Relaxed structures from a DFT study of interstitial Cu near the interface of SiO2 on Si3N4

They can include metastable forms and reference structures, such as a clean host or a free molecule. Learned potentials proposed many of the starting structures, and made any amorphous part.

A periodic cell (CuH11N81O75Si97, net moment 1 μB), relaxed in r2SCAN:
265
Lattice="11.3 0 0 0 11.3 0 0.0291 0.0511 25.4063" pbc="T T T"
Si 1.071 8.009 0.01
O 6.366 10.198 0.147
Si 6.899 8.665 0.249
Si 3.22 9.797 0.295
O 9.031 5.901 0.357
N 1.916 6.617 0.394
N 10.744 7.888 0.444
O 10.477 10.594 0.352
Si 9.593 2.176 0.615
O 11.13 2.82 0.663
O 4.997 6.011 0.773
N 4.231 8.465 0.808
Si 1.174 1.797 0.872
N 1.684 9.353 0.892
Si 3.424 3.868 1.122
Si 6.088 4.856 1.052
N 3.799 11.202 1.072
O 2.535 2.52 1.277
N 8.357 3.115 1.261
Si 5.531 10.96 1.268
Si 10.034 6.632 1.4
N 6.269 1.103 1.577
N 5.037 3.554 1.608
N 9.252 0.873 1.841
N 6.652 8.018 1.841
N 11.244 5.5 1.947
Si 1.579 6.155 1.947
Si 10.61 11.12 1.913
Si 7.77 1.638 2.073
N 0.664 0.898 2.21
N 2.719 4.916 2.274
N 7.106 5.312 2.391
Si 5.059 8.484 2.377
Si 5.489 2.236 2.647
Si 1.328 9.219 2.584
Si 8.054 3.936 2.755
N 5.234 10.126 2.801
Si 7.406 6.946 2.939
N 9.169 7.1 2.892
N 10.995 9.772 2.88
Si 3.77 11.069 2.864
H 10.294 9.046 2.982
N 1.497 7.559 3.077
N 7.048 2.625 3.364
Si 11.014 4.615 3.418
H 3.589 7.024 3.478
N 2.41 10.214 3.506
N 4.278 1.342 3.572
N 0.918 3.424 3.689
N 9.513 3.858 3.696
N 4.427 7.543 3.686
Si 0.724 1.706 3.807
Si 2.427 4.246 3.807
H 9.728 1.833 4.068
N 10.484 1.286 4.446
Si 9.675 6.704 4.529
N 11.184 5.984 4.612
N 6.844 7.377 4.578
N 2.447 5.677 4.691
Si 1.359 6.918 4.714
N 1.967 1.152 4.901
N 3.452 3.536 4.983
Si 3.534 1.877 5.093
N 8.455 5.539 5.107
Si 1.912 10.725 5.097
H 7.393 2.477 5.197
Si 5.258 7.221 5.153
Si 9.049 4 5.426
N 0.347 10.403 5.667
Si 10.301 0.303 5.776
N 9.288 7.761 5.846
N 8.07 2.695 5.936
Si 3.318 4.996 5.943
Si 7.803 6.83 5.919
N 4.878 5.674 6.013
N 1.867 7.689 6.208
N 3.087 10.136 6.233
H 10.906 4.928 6.335
N 8.938 10.67 6.27
H 5.569 10.675 6.396
N 10.206 4.252 6.62
N 5.082 8.276 6.561
N 4.19 1.529 6.669
Si 3.369 8.517 6.798
Si 9.312 9.07 6.891
Si 4.301 11.125 6.958
N 10.753 0.842 7.311
N 2.284 5.161 7.356
Si 5.804 5.263 7.424
N 7.021 6.542 7.396
Si 0.376 10.628 7.375
Si 7.484 2.474 7.536
N 6.077 3.533 7.636
Si 1.837 6.785 7.739
N 7.716 9.148 7.747
Si 8.002 10.885 7.751
N 6.814 0.856 7.913
Si 6.346 8.125 7.859
N 10.776 9.277 7.95
N 1.648 0.194 8.15
Si 4.689 2.541 8.081
Si 10.27 3.776 8.225
N 0.604 3.143 8.267
N 3.179 7.677 8.325
Si 0.547 1.48 8.415
N 8.941 2.699 8.495
Si 1.973 4.054 8.623
N 4.235 10.833 8.688
N 4.914 5.531 8.845
N 3.281 3.079 8.88
N 0.593 6.943 8.943
Si 5.681 0.359 9.236
N 8.893 11.158 9.197
Si 0.249 8.597 9.306
Si 4.309 7.003 9.446
Si 2.613 10.951 9.437
N 5.633 8.132 9.472
Si 9.416 1.459 9.598
N 10.232 4.843 9.569
H 5.284 4.966 9.602
N 5.114 1.85 9.705
N 1.707 9.534 9.876
N 11.102 1.264 9.979
H 9.365 4.849 10.085
N 1.718 4.82 10.159
Si 0.252 5.726 10.2
N 6.481 10.637 10.304
Si 3.582 2.283 10.418
N 2.432 0.976 10.672
Si 8.067 11.168 10.69
N 10.907 8.677 10.897
Si 5.88 9.126 10.854
N 8.451 1.571 10.994
N 3.871 6.478 11.04
H 8.8 7.038 11.036
Si 0.661 0.852 11.385
Si 2.93 5.006 11.356
Si 1.181 9.201 11.474
N 3.67 3.458 11.72
N 11.167 6.238 11.838
Si 9.973 7.53 11.771
O 7.054 8.73 11.943
N 4.476 9.16 11.918
Si 3.77 7.624 12.326
N 0.958 10.665 12.288
N 8.712 10.747 12.251
N 2.039 7.996 12.407
Si 9.088 1.163 12.51
N 10.795 1.586 12.614
O 2.229 5.394 12.784
Si 1.151 6.597 12.942
O 5.6 4.716 12.954
Si 7.448 9.922 13.025
N 6.097 11.047 13.048
Si 4.518 3.515 13.274
N 9.604 8.144 13.329
Si 4.618 10.229 13.325
H 10.183 8.952 13.54
O 3.275 11.118 13.53
O 5.4 2.219 13.609
O 8.04 1.63 13.688
N 4.654 7.036 13.767
Si 1.714 10.733 13.814
Si 6.001 5.938 13.938
O 7.452 6.723 13.918
Si 6.509 1.13 13.973
Si 0.118 1.867 14.161
O 1.177 3.076 14.248
O 0.833 6.866 14.524
Si 8.411 7.916 14.539
O 0.94 0.555 14.643
O 3.593 3.716 14.64
O 1.532 9.408 14.691
N 7.569 9.422 14.68
N 4.846 9.528 14.91
O 10.242 2.115 15.219
Si 4.518 7.9 15.263
O 6.168 5.136 15.351
O 6.392 0.517 15.489
Si 2.247 3.272 15.468
Si 1.531 8.001 15.473
Si 6.271 10.179 15.662
O 3.049 7.601 15.85
O 9.133 7.716 15.969
O 2.43 1.857 16.301
O 5.633 7.379 16.354
O 1.543 4.342 16.515
Si 6.318 5.939 16.745
Si 10.232 1.95 16.82
O 10.534 5.768 16.897
O 0.822 8.229 16.899
O 8.736 1.514 17.183
O 0.084 0.93 17.297
O 7.825 6.058 17.341
Si 9.305 6.749 17.252
O 6.089 9.97 17.274
Si 1.693 0.883 17.429
O 10.564 3.333 17.546
Si 0.223 4.62 17.469
O 1.987 10.561 17.523
O 5.462 5.11 17.8
Si 1.24 9.229 18.124
O 4.635 2.791 18.532
Si 7.953 1.772 18.563
O 7.252 3.232 18.606
O 6.816 0.686 18.738
O 9.645 7.487 18.667
Si 5.793 10.769 18.666
O 2.223 1.561 18.809
Si 5.783 3.898 18.81
O 11.115 9.668 18.771
O 4.35 0.17 18.89
O 0.607 4.975 18.981
O 2.136 8.374 19.2
Si 3.771 1.642 19.284
Si 9.968 8.82 19.542
O 9.037 1.498 19.726
O 8.562 9.589 19.742
O 6.027 9.808 19.958
O 5.753 4.595 20.259
O 3.818 6.48 20.268
Si 2.509 7.433 20.494
Si 0.746 4.941 20.598
O 3.82 2.071 20.845
Si 7.382 9.816 20.849
O 1.839 3.79 20.893
O 1.272 6.455 20.903
O 10.547 8.685 21.064
Si 8.972 0.954 21.245
Si 4.836 5.571 21.168
O 10.646 4.475 21.342
O 7.673 11.294 21.506
O 10.257 11.328 21.58
Si 3.096 3.234 21.736
O 2.913 8.418 21.73
O 5.8 6.53 22.017
O 7.323 8.677 21.996
O 8.989 2.343 22.083
O 4.029 4.508 22.103
Si 10.836 9.908 22.11
O 1.129 10.193 22.266
Si 10.072 3.48 22.508
Si 6.841 7.396 22.887
Si 2.21 9.191 22.951
O 2.642 2.484 23.088
O 11.306 2.65 23.148
Si 1.275 1.627 23.301
O 8.119 6.46 23.271
O 1.31 5.293 23.523
O 10.147 9.489 23.503
O 9.342 4.27 23.745
O 1.259 8.221 23.824
O 3.709 6.756 23.959
O 3.213 9.885 24.042
Si 8.337 5.353 24.442
Si 2.508 5.727 24.45
N 6.162 7.83 24.398
H 9.378 1.703 24.682
Cu 0.345 4.321 24.817
O 1.316 1.099 24.855
O 3.316 4.428 25.025
O 6.913 4.786 25.009
Si 4.723 7.263 25.122
Si 9.977 9.274 25.09
O 8.471 8.87 25.355

A periodic cell (CuH11N81O75Si97, net moment 1 μB), relaxed in r2SCAN:
265
Lattice="11.3 0 0 0 11.3 0 0.0291 0.0511 25.4063" pbc="T T T"
O 8.469 8.92 0.041
Cu 11.237 4.661 0.174
O 6.328 10.181 0.16
N 1.833 6.495 0.274
Si 6.925 8.671 0.279
Si 3.228 9.754 0.308
O 8.987 5.951 0.363
N 10.741 7.904 0.43
O 10.565 10.633 0.364
Si 9.544 2.076 0.667
O 5.054 6.006 0.839
N 4.234 8.425 0.832
O 11.037 2.706 0.872
N 1.695 9.282 0.882
Si 1.162 1.817 0.978
Si 3.463 3.861 1.14
Si 6.117 4.824 1.081
N 3.776 11.17 1.099
N 8.324 3.039 1.308
Si 5.509 10.936 1.294
O 2.525 2.551 1.396
Si 9.998 6.69 1.406
N 6.247 1.072 1.624
N 5.057 3.538 1.669
N 9.205 0.769 1.884
N 11.204 5.508 1.945
Si 1.593 6.148 1.894
N 6.666 8.011 1.866
Si 10.619 11.094 1.954
Si 7.748 1.574 2.144
N 0.702 0.832 2.268
N 2.726 4.93 2.261
N 7.138 5.284 2.419
Si 5.061 8.455 2.392
Si 1.331 9.183 2.572
Si 5.481 2.206 2.695
Si 8.049 3.886 2.788
N 5.221 10.094 2.825
N 9.167 7.119 2.911
N 10.999 9.727 2.889
Si 3.759 11.033 2.889
Si 7.406 6.93 2.96
N 1.505 7.525 3.043
H 10.291 9.008 2.99
N 7.04 2.583 3.424
Si 11.005 4.601 3.436
H 3.649 6.914 3.466
N 2.401 10.171 3.524
N 4.27 1.303 3.605
N 0.917 3.413 3.686
N 9.513 3.836 3.721
N 4.43 7.508 3.697
Si 0.729 1.688 3.839
Si 2.431 4.237 3.792
H 9.739 1.86 4.1
N 10.481 1.282 4.46
Si 9.682 6.706 4.541
N 11.19 5.98 4.594
N 6.849 7.364 4.597
N 2.456 5.659 4.686
Si 1.377 6.904 4.692
N 1.965 1.134 4.928
N 3.451 3.52 4.974
Si 3.53 1.86 5.109
N 8.471 5.539 5.119
Si 1.904 10.703 5.106
H 7.404 2.477 5.214
Si 5.262 7.203 5.166
Si 9.055 4 5.448
N 0.338 10.395 5.678
Si 10.296 0.298 5.788
Si 3.319 4.978 5.941
Si 7.811 6.824 5.935
N 9.298 7.757 5.862
N 8.078 2.699 5.959
N 4.879 5.657 6.022
N 1.872 7.677 6.192
N 3.084 10.129 6.245
N 8.934 10.667 6.279
H 10.922 4.927 6.353
H 5.564 10.668 6.411
N 10.217 4.256 6.635
N 5.084 8.265 6.565
N 4.188 1.526 6.685
Si 3.37 8.507 6.794
Si 9.315 9.069 6.903
Si 4.295 11.12 6.971
N 10.752 0.842 7.321
N 2.281 5.151 7.353
Si 5.803 5.257 7.436
N 7.022 6.534 7.408
Si 0.375 10.628 7.385
Si 7.485 2.475 7.553
N 6.079 3.53 7.651
Si 1.834 6.778 7.73
N 7.715 9.143 7.755
Si 7.998 10.881 7.759
N 6.814 0.855 7.923
Si 6.346 8.12 7.865
N 10.778 9.276 7.96
Si 4.69 2.538 8.093
N 1.649 0.193 8.157
Si 10.273 3.776 8.24
N 0.607 3.141 8.281
N 3.173 7.672 8.32
Si 0.549 1.479 8.422
N 8.944 2.701 8.508
Si 1.975 4.053 8.63
N 4.234 10.831 8.7
N 3.283 3.079 8.889
N 4.909 5.53 8.852
N 0.594 6.939 8.94
Si 5.68 0.359 9.244
N 8.894 11.155 9.2
Si 0.255 8.593 9.311
Si 4.303 7.004 9.447
Si 2.614 10.951 9.446
N 5.627 8.134 9.474
Si 9.418 1.455 9.602
N 10.233 4.846 9.582
H 5.282 4.972 9.613
N 5.115 1.849 9.717
N 1.712 9.531 9.882
N 11.102 1.259 9.984
H 9.374 4.834 10.112
N 1.722 4.823 10.164
Si 0.256 5.728 10.206
N 6.483 10.634 10.306
Si 3.584 2.285 10.428
N 2.431 0.979 10.68
Si 8.068 11.167 10.691
N 10.912 8.675 10.9
Si 5.876 9.128 10.855
N 8.449 1.57 10.996
N 3.87 6.486 11.043
H 8.8 7.041 11.052
Si 0.662 0.854 11.39
Si 2.934 5.011 11.36
Si 1.183 9.202 11.48
N 3.679 3.467 11.724
N 11.172 6.239 11.844
Si 9.979 7.532 11.78
O 7.05 8.732 11.944
N 4.473 9.171 11.92
Si 3.771 7.632 12.329
N 0.956 10.667 12.291
N 8.715 10.746 12.25
N 2.041 8 12.414
Si 9.09 1.163 12.51
N 10.794 1.59 12.613
O 2.235 5.399 12.789
Si 1.155 6.6 12.947
O 5.614 4.732 12.954
Si 7.444 9.93 13.021
N 6.096 11.059 13.045
Si 4.531 3.531 13.274
N 9.623 8.151 13.339
Si 4.616 10.243 13.325
H 10.197 8.966 13.54
O 3.27 11.129 13.534
O 5.411 2.235 13.613
O 8.048 1.631 13.692
N 4.662 7.048 13.767
Si 1.71 10.741 13.817
Si 6.017 5.956 13.936
O 7.467 6.743 13.915
Si 6.514 1.139 13.975
Si 0.122 1.881 14.154
O 1.196 3.078 14.216
O 0.839 6.867 14.528
Si 8.424 7.935 14.544
O 0.926 0.559 14.644
O 3.604 3.737 14.638
O 1.529 9.415 14.691
N 7.575 9.435 14.671
N 4.849 9.544 14.909
O 10.256 2.164 15.215
O 6.197 5.158 15.35
Si 4.521 7.915 15.259
Si 2.251 3.285 15.447
O 6.395 0.525 15.489
Si 1.533 8.008 15.473
Si 6.284 10.185 15.654
O 3.054 7.614 15.849
O 9.131 7.756 15.985
O 2.43 1.866 16.271
O 5.643 7.404 16.344
O 1.53 4.354 16.489
Si 6.333 5.971 16.74
Si 10.234 1.98 16.815
O 10.518 5.791 16.877
O 0.816 8.233 16.895
O 8.738 1.543 17.168
O 0.082 0.952 17.283
Si 9.31 6.789 17.269
O 6.137 9.961 17.265
Si 1.69 0.89 17.397
Si 0.214 4.648 17.441
O 7.828 6.101 17.361
O 1.977 10.568 17.497
O 10.568 3.356 17.556
O 5.459 5.145 17.779
Si 1.227 9.243 18.114
O 4.654 2.804 18.426
Si 7.953 1.796 18.549
O 7.254 3.258 18.589
Si 5.819 10.77 18.643
O 6.82 0.704 18.72
O 9.673 7.513 18.689
O 4.365 0.166 18.802
O 2.243 1.571 18.765
Si 5.781 3.921 18.77
O 11.106 9.703 18.752
O 0.597 5.042 18.947
Si 3.806 1.646 19.182
O 2.105 8.38 19.197
Si 9.986 8.858 19.567
O 9.03 1.52 19.715
O 8.566 9.595 19.773
O 6.031 9.825 19.949
O 5.728 4.621 20.218
O 3.805 6.529 20.291
Si 2.487 7.47 20.512
Si 0.736 4.969 20.554
O 3.895 2.095 20.731
O 1.849 3.83 20.828
O 1.265 6.465 20.938
Si 7.374 9.835 20.863
O 10.604 8.775 21.08
Si 8.928 1.007 21.247
Si 4.834 5.596 21.153
O 10.66 4.527 21.358
O 7.639 11.326 21.5
O 10.211 0.092 21.597
Si 3.129 3.222 21.604
O 2.857 8.498 21.717
O 8.871 2.431 22.04
O 5.809 6.535 22.012
O 7.309 8.694 22.013
O 4.034 4.495 22.052
Si 10.839 10.008 22.143
O 1.119 10.332 22.356
Si 10.033 3.489 22.478
O 2.634 2.408 22.888
O 11.216 2.472 22.901
Si 6.844 7.397 22.897
Si 2.183 9.262 22.961
O 8.117 6.433 23.249
O 10.12 9.543 23.515
Si 1.29 2.641 23.721
O 9.393 4.283 23.774
O 1.227 8.24 23.781
O 3.782 6.721 23.999
O 3.223 9.869 24.063
O 1.205 4.2 24.214
Si 2.543 5.569 24.311
Si 8.334 5.346 24.439
N 6.217 7.807 24.437
H 9.372 1.659 24.705
O 1.351 1.448 24.841
O 3.494 4.394 25.031
O 6.933 4.745 25.028
Si 10.003 9.33 25.105
Si 4.765 7.227 25.156
Si 1.101 8.01 25.366

A periodic cell (CuH11N81O75Si97, charge -1), relaxed in r2SCAN:
265
Lattice="11.3 0 0 0 11.3 0 0.0291 0.0511 25.4063" pbc="T T T"
O 8.468 8.765 0.011
Si 2.636 10.642 0.073
O 10.82 2.036 0.222
O 6.408 10.187 0.181
O 9.069 5.875 0.335
N 1.887 6.576 0.329
Si 6.904 8.645 0.31
Cu 0.379 4.067 0.448
N 10.808 7.871 0.429
O 10.484 10.576 0.383
Si 9.275 1.73 0.485
O 5.05 5.919 0.711
Si 1.118 1.731 0.755
N 4.247 8.373 0.904
N 1.698 9.41 0.865
Si 6.116 4.782 1.033
N 3.8 11.267 1.128
Si 3.424 3.777 1.154
N 8.347 2.896 1.298
Si 5.471 10.864 1.275
O 2.507 2.454 1.352
Si 10.054 6.628 1.366
N 5.044 3.493 1.626
N 6.214 1.01 1.666
N 9.069 0.573 1.911
N 11.271 5.408 1.88
Si 1.635 6.143 1.914
N 6.694 7.991 1.903
Si 10.586 11.094 1.963
N 0.583 0.958 2.236
Si 7.705 1.484 2.218
N 2.749 4.895 2.274
N 7.159 5.231 2.366
Si 5.029 8.427 2.37
Si 1.36 9.219 2.549
Si 5.462 2.176 2.681
Si 8.068 3.819 2.715
N 5.203 10.072 2.835
Si 7.429 6.88 2.934
N 9.209 7.04 2.883
N 11.029 9.741 2.905
Si 3.775 11.036 2.887
N 1.506 7.534 3.018
H 10.328 9.011 2.978
N 7.023 2.576 3.429
Si 11.018 4.589 3.422
H 3.688 6.869 3.497
N 2.393 10.207 3.519
N 4.266 1.306 3.637
N 0.926 3.425 3.714
N 9.52 3.827 3.682
N 4.428 7.507 3.736
Si 0.71 1.703 3.804
Si 2.438 4.232 3.812
H 9.698 1.747 4.03
N 10.475 1.3 4.484
Si 9.698 6.685 4.526
N 11.213 5.976 4.57
N 6.875 7.306 4.595
N 2.47 5.668 4.688
Si 1.39 6.913 4.672
N 1.94 1.151 4.934
N 3.448 3.522 5.004
Si 3.513 1.86 5.115
N 8.514 5.513 5.141
Si 1.898 10.722 5.096
H 7.381 2.484 5.201
Si 5.287 7.193 5.164
Si 9.073 3.957 5.409
N 0.34 10.393 5.688
Si 10.302 0.299 5.792
N 8.065 2.688 5.946
Si 3.325 4.986 5.947
Si 7.833 6.793 5.934
N 9.312 7.748 5.851
N 4.886 5.655 6.04
N 1.876 7.682 6.184
N 3.087 10.132 6.238
H 10.99 4.814 6.296
N 8.939 10.664 6.284
H 5.567 10.669 6.42
N 10.262 4.17 6.586
N 5.104 8.261 6.567
N 4.178 1.523 6.699
Si 3.384 8.508 6.773
Si 9.321 9.06 6.89
Si 4.293 11.119 6.969
N 10.752 0.835 7.332
N 2.278 5.159 7.357
Si 5.812 5.251 7.442
N 7.04 6.523 7.416
Si 0.379 10.624 7.386
Si 7.487 2.468 7.541
N 6.082 3.523 7.661
Si 1.836 6.789 7.721
N 7.729 9.135 7.761
Si 8.006 10.873 7.759
N 6.819 0.848 7.927
Si 6.359 8.111 7.859
N 10.78 9.275 7.965
Si 4.689 2.535 8.091
N 1.652 0.187 8.165
Si 10.284 3.76 8.209
N 0.618 3.133 8.293
N 3.179 7.679 8.31
Si 0.553 1.472 8.425
N 8.945 2.699 8.502
Si 1.979 4.057 8.629
N 4.236 10.825 8.704
N 3.29 3.09 8.896
N 4.917 5.53 8.858
N 0.604 6.949 8.945
Si 5.681 0.356 9.241
N 8.896 11.154 9.207
Si 0.258 8.598 9.312
Si 4.304 7.007 9.436
Si 2.62 10.948 9.448
N 10.238 4.847 9.544
N 5.633 8.13 9.474
Si 9.418 1.457 9.6
H 5.286 4.977 9.624
N 5.113 1.843 9.719
N 1.715 9.532 9.891
N 11.102 1.26 9.99
H 9.348 4.9 10.018
N 1.713 4.82 10.166
Si 0.252 5.73 10.192
N 6.482 10.636 10.311
Si 3.584 2.286 10.425
N 2.432 0.98 10.685
Si 8.066 11.168 10.692
N 10.91 8.682 10.903
Si 5.873 9.128 10.85
N 8.451 1.571 11
N 3.859 6.49 11.035
H 8.798 7.048 11.043
Si 0.663 0.856 11.391
Si 2.927 5.013 11.356
Si 1.179 9.207 11.483
N 3.675 3.469 11.723
N 11.164 6.24 11.836
Si 9.975 7.536 11.775
N 4.465 9.172 11.916
O 7.038 8.733 11.952
Si 3.763 7.632 12.32
N 0.952 10.671 12.298
N 8.705 10.746 12.257
N 2.035 8.003 12.417
Si 9.087 1.161 12.514
N 10.789 1.589 12.621
O 2.228 5.403 12.787
O 5.617 4.733 12.931
Si 1.145 6.602 12.942
Si 7.431 9.933 13.025
N 6.084 11.06 13.048
Si 4.535 3.534 13.264
N 9.61 8.154 13.335
Si 4.605 10.24 13.321
H 10.182 8.969 13.535
O 3.264 11.133 13.542
O 5.418 2.241 13.61
O 8.048 1.622 13.705
N 4.655 7.041 13.756
Si 1.702 10.745 13.825
Si 6.012 5.955 13.918
O 7.459 6.744 13.899
Si 6.509 1.136 13.979
Si 0.129 1.889 14.154
O 1.233 3.061 14.181
O 0.82 6.875 14.523
Si 8.406 7.935 14.537
O 3.619 3.746 14.634
O 0.916 0.56 14.656
O 1.524 9.416 14.695
N 7.555 9.435 14.679
N 4.833 9.53 14.902
O 10.289 2.227 15.226
O 6.195 5.146 15.324
Si 4.509 7.9 15.252
Si 2.258 3.295 15.432
O 6.376 0.521 15.493
Si 1.523 8.008 15.475
Si 6.252 10.182 15.664
O 3.041 7.597 15.836
O 9.104 7.742 15.978
O 2.426 1.893 16.288
O 5.622 7.377 16.341
O 1.522 4.38 16.438
Si 6.31 5.937 16.728
Si 10.249 2.017 16.825
O 10.497 5.785 16.862
O 0.822 8.244 16.902
O 8.741 1.592 17.138
O 0.078 0.965 17.283
Si 9.283 6.772 17.259
O 6.05 9.966 17.271
Si 1.688 0.916 17.417
Si 0.234 4.676 17.43
O 7.804 6.075 17.351
O 1.971 10.593 17.498
O 10.61 3.371 17.595
O 5.433 5.077 17.738
Si 1.233 9.262 18.12
Si 7.95 1.788 18.528
O 4.627 2.821 18.623
O 7.246 3.246 18.596
O 6.811 0.699 18.655
O 9.635 7.512 18.667
Si 5.781 10.787 18.66
O 2.216 1.587 18.796
Si 5.789 3.929 18.813
O 11.104 9.685 18.767
O 4.343 0.194 18.898
O 0.684 5.117 18.896
O 2.161 8.442 19.185
Si 3.748 1.651 19.325
Si 9.953 8.848 19.554
O 9.039 1.485 19.671
O 8.545 9.618 19.74
O 6.024 9.846 19.959
O 5.83 4.724 20.205
O 3.853 6.575 20.257
Si 0.771 5.04 20.518
Si 2.546 7.525 20.497
O 1.865 3.885 20.811
O 3.747 2.037 20.894
O 1.307 6.54 20.891
Si 7.376 9.869 20.861
Si 4.877 5.647 21.138
O 10.519 8.719 21.074
Si 8.969 1.01 21.219
O 10.625 4.639 21.209
O 7.643 0.073 21.47
O 10.204 0.05 21.592
Si 3.077 3.281 21.713
O 2.938 8.537 21.714
O 9.023 2.436 21.98
O 4.084 4.529 22.002
O 5.82 6.599 22.009
O 7.321 8.747 22.021
Si 10.804 9.948 22.13
O 1.083 10.264 22.231
Si 10.067 3.619 22.395
O 0.082 2.903 22.942
Si 6.843 7.454 22.919
Si 2.206 9.326 22.919
O 2.578 2.696 23.12
O 8.121 6.507 23.275
O 1.593 5.112 23.398
O 10.149 9.488 23.528
O 9.332 4.337 23.65
Si 1.317 3.473 23.848
O 1.344 8.262 23.795
O 3.784 6.77 23.968
O 3.125 10.136 23.982
Si 8.346 5.364 24.412
N 6.187 7.839 24.431
Si 2.643 5.74 24.462
H 8.66 1.304 24.664
O 6.981 4.701 25.006
O 1.658 0.643 25.123
O 3.362 4.4 25.06
Si 9.986 9.258 25.121
Si 4.75 7.303 25.206
Si 1.182 8.106 25.391
